With DFT-r2SCAN, we obtain for hexagonal CaPdO3 (space group P6322) a mean Bader basin volume (Ca) of 12.2 Å³, a mean Bader basin volume (Pd) of 11.2 Å³ and a mean Bader basin volume (O) of 14.8 Å³.
Calculations on alpha″-Fe8N with DFT-r2SCAN yield a mean Bader basin volume (Fe) of 11.6 Å³ and a mean Bader basin volume (N) of 8.3 Å³.
With r²SCAN+U, we obtain for monoclinic CsU(PO4)2 (space group C2/m) a mean Bader basin volume (Cs) of 38.2 Å³, a mean Bader basin volume (U) of 15.6 Å³, a mean Bader basin volume (P) of 3.0 Å³ and a mean Bader basin volume (O) of 17.9 Å³.
Calculations on Ca6Rh5O15 (space group R32) with DFT-r2SCAN yield a mean Bader basin volume (Ca) of 12.0 Å³, a mean Bader basin volume (Rh) of 11.3 Å³ and a mean Bader basin volume (O) of 12.9 Å³.
With DFT-r2SCAN, we obtain for rhombohedral K2PbTeO6 (space group R3) a mean Bader basin volume (K) of 19.2 Å³, a mean Bader basin volume (Pb) of 14.8 Å³, a mean Bader basin volume (Te) of 9.0 Å³ and a mean Bader basin volume (O) of 16.4 Å³.
With DFT-r2SCAN, we obtain for monoclinic Sc3Pd2Zn4 (space group C2/m) a mean Bader basin volume (Sc) of 11.7 Å³, a mean Bader basin volume (Pd) of 21.1 Å³ and a mean Bader basin volume (Zn) of 19.0 Å³.
Calculations on Ba2CeTiO6 (space group C2/m) with DFT-r2SCAN yield a mean Bader basin volume (Ba) of 22.7 Å³, a mean Bader basin volume (Ce) of 14.8 Å³, a mean Bader basin volume (Ti) of 6.9 Å³ and a mean Bader basin volume (O) of 13.6 Å³.
Calculations on rhombohedral Sc4AgInGa2 (space group R-3m) with DFT-r2SCAN yield a mean Bader basin volume (Sc) of 12.5 Å³, a mean Bader basin volume (Ag) of 26.4 Å³, a mean Bader basin volume (In) of 30.1 Å³ and a mean Bader basin volume (Ga) of 26.8 Å³.
With DFT-r2SCAN, we obtain for monoclinic TlAg2RhF8 (space group P2/m) a mean Bader basin volume (Tl) of 16.9 Å³, a mean Bader basin volume (Ag) of 19.3 Å³, a mean Bader basin volume (Rh) of 12.1 Å³ and a mean Bader basin volume (F) of 14.4 Å³.
Calculations on orthorhombic MgAu14Sn (space group Amm2) with DFT-r2SCAN yield a mean Bader basin volume (Mg) of 5.6 Å³, a mean Bader basin volume (Au) of 18.7 Å³ and a mean Bader basin volume (Sn) of 18.1 Å³.
Calculations on Ca4In3Ge (space group P4/mmm) with DFT-r2SCAN yield a mean Bader basin volume (Ca) of 15.2 Å³, a mean Bader basin volume (In) of 39.9 Å³ and a mean Bader basin volume (Ge) of 36.2 Å³.
With r²SCAN+rVV10, we obtain for monoclinic Ba6BiSe2I3 (space group C2/m) a mean Bader basin volume (Ba) of 30.7 Å³, a mean Bader basin volume (Bi) of 58.5 Å³, a mean Bader basin volume (Se) of 43.8 Å³ and a mean Bader basin volume (I) of 53.0 Å³.
With DFT-r2SCAN, we obtain for tetragonal Y2TiTaSi2 (space group P-4m2) a mean Bader basin volume (Y) of 17.1 Å³, a mean Bader basin volume (Ti) of 11.7 Å³, a mean Bader basin volume (Ta) of 20.5 Å³ and a mean Bader basin volume (Si) of 28.6 Å³.
Calculations on C12H14FeN2O2S2 (space group P-1) with r²SCAN+rVV10 yield a mean Bader basin volume (N) of 9.6 Å³, a mean Bader basin volume (H) of 6.3 Å³, a mean Bader basin volume (Fe) of 8.2 Å³, a mean Bader basin volume (C) of 9.0 Å³, a mean Bader basin volume (O) of 20.2 Å³ and a mean Bader basin volume (S) of 27.9 Å³.
With DFT-r2SCAN, we obtain for L12 CrPt3 (space group Pm-3m) a mean Bader basin volume (Cr) of 9.5 Å³ and a mean Bader basin volume (Pt) of 16.6 Å³.
Calculations on monoclinic Ba5Zr2N6 (space group C2/c) with DFT-r2SCAN yield a mean Bader basin volume (Ba) of 29.1 Å³, a mean Bader basin volume (Zr) of 13.7 Å³ and a mean Bader basin volume (N) of 22.4 Å³.
With DFT-r2SCAN, we obtain for tetragonal Ba6MgGa (space group I4/mmm) a mean Bader basin volume (Ba) of 51.8 Å³, a mean Bader basin volume (Mg) of 48.3 Å³ and a mean Bader basin volume (Ga) of 53.0 Å³.
Calculations on rhombohedral LaTa2Co9 (space group R-3m) with DFT-r2SCAN yield a mean Bader basin volume (La) of 18.2 Å³, a mean Bader basin volume (Ta) of 15.0 Å³ and a mean Bader basin volume (Co) of 12.6 Å³.
Calculations on monoclinic BaNiPuO6 (space group C2/c) with r²SCAN+U yield a mean Bader basin volume (Ba) of 26.1 Å³, a mean Bader basin volume (Ni) of 7.8 Å³, a mean Bader basin volume (Pu) of 13.1 Å³ and a mean Bader basin volume (O) of 15.2 Å³.
With r²SCAN+U, we obtain for rhombohedral Sr6InCr(BO3)6 (space group R-3) a mean Bader basin volume (Sr) of 16.2 Å³, a mean Bader basin volume (In) of 11.5 Å³, a mean Bader basin volume (Cr) of 7.7 Å³, a mean Bader basin volume (B) of 1.5 Å³ and a mean Bader basin volume (O) of 14.4 Å³.
With DFT-r2SCAN, we obtain for tetragonal Mg6PdCu (space group I4/mmm) a mean Bader basin volume (Mg) of 13.4 Å³, a mean Bader basin volume (Pd) of 40.2 Å³ and a mean Bader basin volume (Cu) of 29.6 Å³.
With DFT-r2SCAN, we obtain for orthorhombic NiRhPt (space group Cmcm) a mean Bader basin volume (Ni) of 10.0 Å³, a mean Bader basin volume (Rh) of 13.9 Å³ and a mean Bader basin volume (Pt) of 16.2 Å³.
Calculations on BaGa2Sn3 (space group P6/mmm) with DFT-r2SCAN yield a mean Bader basin volume (Ba) of 30.7 Å³, a mean Bader basin volume (Ga) of 23.1 Å³ and a mean Bader basin volume (Sn) of 30.9 Å³.
With DFT-r2SCAN, we obtain for rhombohedral Ca2RuAl3 (space group R-3m) a mean Bader basin volume (Ca) of 13.7 Å³, a mean Bader basin volume (Ru) of 31.1 Å³ and a mean Bader basin volume (Al) of 19.8 Å³.